With DFT (r2SCAN), we obtain for Pb4HgF10 (space group R-3m) a number of 2p electrons per fluorine atom in filled states of 5.6 and an occupied F 2p band center relative to the valence band maximum of -2.57 eV.
With DFT (r2SCAN), we obtain for GdPdGe (space group Pmmn) a number of 4s electrons per germanium atom in filled states of 1.4, a band center ε_4s − EF of occupied Ge states of -8.84 eV, a number of 4p electrons per germanium atom in filled states of 3.0 and a band center ε_4p − EF of occupied Ge states of -2.82 eV.
Calculations on LiNb3Cl8 (space group Cmce, No. 64) with DFT (r2SCAN) yield a number of 4d electrons per niobium atom in filled states of 3.7, an occupied Nb 4d band center relative to the valence band maximum of -3.31 eV, a number of 3p electrons per chlorine atom in filled states of 5.4 and an occupied Cl 3p band center relative to the valence band maximum of -4.59 eV.
With DFT (r2SCAN), we obtain for CmTiO4 (space group P2/c, No. 13) a number of 2p electrons per oxygen atom in filled states of 4.8 and a band center ε_2p − EF of occupied O states of -2.54 eV.
Calculations on TlPbGeCl5 (space group C2/c) with r2SCAN+rVV10 yield a number of 6s electrons per thallium atom in filled states of 2.0, an occupied Tl 6s band center relative to the valence band maximum of -3.22 eV, a number of 6p electrons per thallium atom in filled states of 0.7, a number of 6s electrons per lead atom in filled states of 2.0, an occupied Pb 6s band center relative to the valence band maximum of -6.35 eV and a number of 6p electrons per lead atom in filled states of 1.2.
With r2SCAN+U, we obtain for Li2UF6 (space group P-31m, No. 162) a number of 6d electrons per uranium atom in filled states of 1.1, an occupied U 6d band center relative to the valence band maximum of -5.72 eV, a number of 5f electrons per uranium atom in filled states of 2.6, an occupied U 5f band center relative to the valence band maximum of -1.15 eV, a number of 2p electrons per fluorine atom in filled states of 5.6 and an occupied F 2p band center relative to the valence band maximum of -4.84 eV.
With DFT (r2SCAN), we obtain for La5InS8 (space group I-4, No. 82) a number of 3p electrons per sulfur atom in filled states of 4.6 and an occupied S 3p band center relative to the valence band maximum of -2.98 eV.
Calculations on GdMoO4Cl (space group C2/m, No. 12) with DFT (r2SCAN) yield a number of 2p electrons per oxygen atom in filled states of 4.7, an occupied O 2p band center relative to the valence band maximum of -2.81 eV, a number of 3p electrons per chlorine atom in filled states of 5.5 and an occupied Cl 3p band center relative to the valence band maximum of -0.97 eV.
Calculations on Co2As2O5 (space group P-1, No. 2) with r2SCAN+U yield a number of 3d electrons per cobalt atom in filled states of 7.2, an occupied Co 3d band center relative to the valence band maximum of -2.93 eV, a number of 4s electrons per arsenic atom in filled states of 1.3, an occupied As 4s band center relative to the valence band maximum of -7.34 eV, a number of 4p electrons per arsenic atom in filled states of 1.7 and an occupied As 4p band center relative to the valence band maximum of -4.29 eV.
Calculations on Cu6AgSn (space group P-6m2, No. 187) with DFT (r2SCAN) yield a number of 3d electrons per copper atom in filled states of 9.8, a band center ε_3d − EF of occupied Cu states of -3.16 eV, a number of 4d electrons per silver atom in filled states of 9.8, a band center ε_4d − EF of occupied Ag states of -5.33 eV, a number of 5s electrons per tin atom in filled states of 1.5 and a band center ε_5s − EF of occupied Sn states of -8.33 eV.
Calculations on FePd12Sn3 (space group P4/mmm, No. 123) with DFT (r2SCAN) yield a number of 3d electrons per iron atom in filled states of 6.3, a band center ε_3d − EF of occupied Fe states of -4.16 eV, a number of 4d electrons per palladium atom in filled states of 9.4, a band center ε_4d − EF of occupied Pd states of -2.78 eV, a number of 5s electrons per tin atom in filled states of 1.4 and a band center ε_5s − EF of occupied Sn states of -7.62 eV.
Calculations on AlNSCl3 (space group P2_1/c, No. 14) with r2SCAN+rVV10 yield a number of 3p electrons per chlorine atom in filled states of 5.5 and an occupied Cl 3p band center relative to the valence band maximum of -1.30 eV.
Calculations on Ca4LuO(BO3)3 (space group Cm) with DFT (r2SCAN) yield a number of 5d electrons per lutetium atom in filled states of 1.2, an occupied Lu 5d band center relative to the valence band maximum of -2.37 eV, a number of 4f electrons per lutetium atom in filled states of 14, an occupied Lu 4f band center relative to the valence band maximum of -1.64 eV, a number of 2p electrons per boron atom in filled states of 1.1 and an occupied B 2p band center relative to the valence band maximum of -4.13 eV.
Calculations on ZnTi(SO4)3 (space group R3c, No. 161) with DFT (r2SCAN) yield a number of 2p electrons per oxygen atom in filled states of 4.9 and an occupied O 2p band center relative to the valence band maximum of -3.07 eV.
Calculations on ScGaAl2O6 (space group C2/c) with DFT (r2SCAN) yield a number of 3p electrons per aluminum atom in filled states of 0.7, an occupied Al 3p band center relative to the valence band maximum of -3.50 eV, a number of 2p electrons per oxygen atom in filled states of 5.1 and an occupied O 2p band center relative to the valence band maximum of -2.46 eV.
Calculations on Ca3Ag2F8 (space group P2/m, No. 10) with DFT (r2SCAN) yield a number of 4d electrons per silver atom in filled states of 9.9, an occupied Ag 4d band center relative to the valence band maximum of -1.07 eV, a number of 2p electrons per fluorine atom in filled states of 5.8 and an occupied F 2p band center relative to the valence band maximum of -3.27 eV.
Calculations on Ba3InSb2O9 (space group P-3m1, No. 164) with DFT (r2SCAN) yield a number of 5s electrons per antimony atom in filled states of 0.9, a band center ε_5s − EF of occupied Sb states of -9.30 eV, a number of 5p electrons per antimony atom in filled states of 1.1, a band center ε_5p − EF of occupied Sb states of -7.16 eV, a number of 2p electrons per oxygen atom in filled states of 5.1 and a band center ε_2p − EF of occupied O states of -4.72 eV.
With DFT (r2SCAN), we obtain for Mg2VPd9 (space group P4/mmm, No. 123) a number of 3d electrons per vanadium atom in filled states of 3.7, a band center ε_3d − EF of occupied V states of -2.07 eV, a number of 4d electrons per palladium atom in filled states of 9.4 and a band center ε_4d − EF of occupied Pd states of -2.72 eV.
With DFT (r2SCAN), we obtain for SrCrTeO6 (space group P312, No. 149) a number of 3d electrons per chromium atom in filled states of 3.9, an occupied Cr 3d band center relative to the valence band maximum of -2.80 eV, a number of 5s electrons per tellurium atom in filled states of 0.7, an occupied Te 5s band center relative to the valence band maximum of -9.69 eV, a number of 5p electrons per tellurium atom in filled states of 1.2 and an occupied Te 5p band center relative to the valence band maximum of -5.89 eV.
With DFT (r2SCAN), we obtain for Sr5PtAu (space group P2_1/m, No. 11) a number of 5d electrons per platinum atom in filled states of 9.6, a band center ε_5d − EF of occupied Pt states of -2.91 eV, a number of 5d electrons per gold atom in filled states of 9.9 and a band center ε_5d − EF of occupied Au states of -4.73 eV.
With DFT (r2SCAN), we obtain for TiNbVAl (space group F-43m, No. 216) a number of 3p electrons per aluminum atom in filled states of 2.6 and a band center ε_3p − EF of occupied Al states of -2.34 eV.
With DFT (r2SCAN), we obtain for CuAu6Zn5 (space group Cmmm, No. 65) a number of 3d electrons per copper atom in filled states of 9.8, a band center ε_3d − EF of occupied Cu states of -2.60 eV, a number of 5d electrons per gold atom in filled states of 9.8, a band center ε_5d − EF of occupied Au states of -5.08 eV, a number of 3d electrons per zinc atom in filled states of 10 and a band center ε_3d − EF of occupied Zn states of -7.88 eV.
With r2SCAN+U, we obtain for CaCu3Cr2Sb2O12 (space group Pn-3, No. 201) a number of 3d electrons per copper atom in filled states of 9.2, an occupied Cu 3d band center relative to the valence band maximum of -3.83 eV, a number of 3d electrons per chromium atom in filled states of 4.1, an occupied Cr 3d band center relative to the valence band maximum of -2.44 eV, a number of 5s electrons per antimony atom in filled states of 0.7 and an occupied Sb 5s band center relative to the valence band maximum of -9.16 eV.
With DFT (r2SCAN), we obtain for SrAcNpN4 (space group I4mm, No. 107) a number of 6d electrons per actinium atom in filled states of 1.3, an occupied Ac 6d band center relative to the valence band maximum of -2.57 eV, a number of 5f electrons per actinium atom in filled states of 0.4, an occupied Ac 5f band center relative to the valence band maximum of -2.10 eV, a number of 6d electrons per neptunium atom in filled states of 2.0 and an occupied Np 6d band center relative to the valence band maximum of -3.41 eV.
Calculations on Hf2FePdCu2Al2 (space group P-4m2, No. 115) with DFT (r2SCAN) yield a number of 3d electrons per copper atom in filled states of 9.7, a band center ε_3d − EF of occupied Cu states of -3.63 eV, a number of 3p electrons per aluminum atom in filled states of 2.6 and a band center ε_3p − EF of occupied Al states of -3.18 eV.
Calculations on AgCu2F4 (space group C2/c) with r2SCAN+U yield a number of 4d electrons per silver atom in filled states of 9.9, an occupied Ag 4d band center relative to the valence band maximum of -2.13 eV, a number of 3d electrons per copper atom in filled states of 9.5, an occupied Cu 3d band center relative to the valence band maximum of -3.08 eV, a number of 2p electrons per fluorine atom in filled states of 5.7 and an occupied F 2p band center relative to the valence band maximum of -5.38 eV.
With DFT (r2SCAN), we obtain for CaFeCoGe2 (space group I-4m2, No. 119) a number of 3d electrons per iron atom in filled states of 6.8, a band center ε_3d − EF of occupied Fe states of -2.79 eV, a number of 3d electrons per cobalt atom in filled states of 7.9, a band center ε_3d − EF of occupied Co states of -2.01 eV, a number of 4s electrons per germanium atom in filled states of 1.5 and a band center ε_4s − EF of occupied Ge states of -9.19 eV.
With DFT (r2SCAN), we obtain for KPbPO4 (space group Pnma, No. 62) a number of 3p electrons per potassium atom in filled states of 6.0, an occupied K 3p band center relative to the valence band maximum of -11.58 eV, a number of 6s electrons per lead atom in filled states of 1.9, an occupied Pb 6s band center relative to the valence band maximum of -4.94 eV, a number of 6p electrons per lead atom in filled states of 0.9 and an occupied Pb 6p band center relative to the valence band maximum of -3.25 eV.
Calculations on CsHgRhF6 (space group P312, No. 149) with DFT (r2SCAN) yield a number of 2p electrons per fluorine atom in filled states of 5.6 and an occupied F 2p band center relative to the valence band maximum of -4.16 eV.
With r2SCAN+rVV10, we obtain for CsLa2CuTeS3 (space group Cmcm) a number of 5p electrons per cesium atom in filled states of 6.0, an occupied Cs 5p band center relative to the valence band maximum of -8.04 eV, a number of 5d electrons per lanthanum atom in filled states of 1.9, a number of 4f electrons per lanthanum atom in filled states of 0.2, an occupied La 4f band center relative to the valence band maximum of -1.45 eV and a number of 3d electrons per copper atom in filled states of 9.7.
Calculations on La2Pt3AgGa4 (space group P-4m2, No. 115) with DFT (r2SCAN) yield a number of 5d electrons per lanthanum atom in filled states of 2.0, a band center ε_5d − EF of occupied La states of -2.57 eV, a number of 4f electrons per lanthanum atom in filled states of 0.2, a band center ε_4f − EF of occupied La states of -1.88 eV, a number of 5d electrons per platinum atom in filled states of 8.9 and a band center ε_5d − EF of occupied Pt states of -3.46 eV.
With DFT (r2SCAN), we obtain for Y4Au10Cd3 (space group Cmce, No. 64) a number of 4d electrons per yttrium atom in filled states of 2.2, a band center ε_4d − EF of occupied Y states of -2.99 eV, a number of 5d electrons per gold atom in filled states of 9.7, a band center ε_5d − EF of occupied Au states of -4.86 eV, a number of 4d electrons per cadmium atom in filled states of 10 and a band center ε_4d − EF of occupied Cd states of -9.24 eV.